Simulation summary

* MgCdNF in P3m1, trigonal, at 6 GPa: DFT (LDA) (remark: without LO-TO splitting) highest optical phonon frequency at Γ 590 cm-1